Compound, Symmetry, Case, Functional, Remark, Result
the reaction CH2CH* → C2H2* + H* on Si/Ti-terminated Ti5Si3(0001), -, -, harmonic transition-state theory on RPBE//rev-vdW-DF2, "the program warned about an electronic state; no saddle, as the path falls straight to the products", "log10 of the reverse rate constant in s⁻¹ at 300 °C, per site at unit coverages -3.2"
amorphous Si3N4 with surface concentrations [F] = 4.3 nm⁻² and [NH] = 4.3 nm⁻², -, "etch step (*N)3SiF + HF(g) + HF(g) → (*N)2SiF2 + *NH + HF(g) (HF breaking the Si-N back bond, with a second HF as the proton's relay), cleavage of the 1.80 Å bond of the Si initially coordinated by F at 1.58 Å and N at 1.73, 1.77 and 1.80 Å, cell area 1.16 nm²", r2SCAN+rVV10, "not checked against measurements; one patch of a glass that a learned potential made; one site of one small amorphous model; the surface is metastable, as it has a lower form", total adsorption energy of the two co-adsorbed reactants (negative for exothermic adsorption) -1.18 eV
"SiMe3(NMe2) adsorbed on hydroxylated α-Al2O3(0001), with 5.1 terminal OH and 5.1 bridging OH per nm²", -, molecularly adsorbed at 0.73 per nm², r2SCAN+rVV10, a bond of the surface opens, "E_def,surf 1.55 eV; ΔE_def of the adsorbate 0.47 eV; E_int between the deformed adsorbate and surface -2.90 eV; nonlocal vdW term of the adsorption energy -0.65 eV"
wurtzite GaN, -, "(As_N–As_N) defect complex, N↑ − N↓ equivalent to 1 μB at q = +1 and 0 μB at q = 0", HISS, -, ΔQ in the one-dimensional configuration coordinate diagram (+1/0) 2.76 amu^½ Å; maximum displacement of any atom between the q = +1 and q = 0 geometries 0.15 Å
WC, No. 187, "Br bound to the C vacancy, Br coordination: 6 W + 8 C, vacancy E_f included, Br ref.: HBr with H2 evolved, C ref.: pure element", r2SCAN+rVV10 on rescaled r2SCAN geometries, not checked against measurements, solution energy E_sol excluding zero-point energy 6.16 eV; E_sol incl. r2SCAN ZPE 6.19 eV
gaseous Ga(PH3), -, name: (phosphine)gallium, G0W0@ωB97X-D3(BJ)//ωB97X-D3(BJ), not checked against measurements, "binding energy of occupied level 1, counted from the highest, with levels of like energy grouped 5.5 eV; binding energy of occupied level 2, counted from the highest, with levels of like energy grouped 9.1 eV; binding energy of occupied level 3, counted from the highest, with levels of like energy grouped 9.5 eV; binding energy of occupied level 4, counted from the highest, with levels of like energy grouped 12.5 eV; binding energy of occupied level 5, counted from the highest, with levels of like energy grouped 13.0 eV; binding energy of occupied level 6, counted from the highest, with levels of like energy grouped 14.1 eV"
bare Cu(111), -, "one impact of a neutral 50 eV Ar atom, incident at 75° from the normal, on a line that passes 1.76 Å from Cu at the top and 1.16 Å from Cu at the top, slab at 0 K, depths below the host's highest atom, negative above it", r2SCAN molecular dynamics, "one trajectory, not a mean", instantaneous penetration depth of the projectile at 0.8 fs -3.84 Å; instantaneous penetration depth of the projectile at 5 fs -3.68 Å; instantaneous penetration depth of the projectile at 9.2 fs -3.51 Å; instantaneous penetration depth of the projectile at 13.4 fs -3.34 Å; instantaneous penetration depth of the projectile at 17.6 fs -3.17 Å; instantaneous penetration depth of the projectile at 21.8 fs -3.00 Å
"In-Ga-Zn oxide (amorphous, 2:1:1 metal atomic ratio)", -, O atom (of those within 4 Å) whose 1s level changes most at an O vacancy holding one H (charge +1), HSE06 on r2SCAN geometries, such values missed their lab check; a learned potential made the glass; some sites include a lasting rearrangement of the glass, "unsigned ¹⁷O QCC (C_Q), avg. of 24 sites 3.15 MHz; lowest absolute value of C_Q(¹⁷O) across 24 sites 0.62 MHz; max abs(C_Q) of ¹⁷O over 24 sites 6.37 MHz; ¹⁷O C_Q magnitude std. dev. (1σ, 24 sites) 1.42 MHz"